DFT results

With r²SCAN, we obtain for the recoil ejection of InF from the surface of bixbyite-structure In2O3(111) carrying 3.4 bridging F per square nanometre after fluorination (kick along the outward normal to the group InF as a whole with ligands that it shared with its neighbours, which has 3 In-O, 2 In-F and 2 F-In bonds to the surface and whose In lies 1.50 Å below the highest atom, 1.78 nm² cell at 0 K) a mean Bader charge on the bonded F neighbors before the kick of -0.78 e, a mean Bader charge on the bonded In neighbors before the kick of 1.96 e and a mean Bader charge on the bonded O neighbors before the kick of -1.27 e.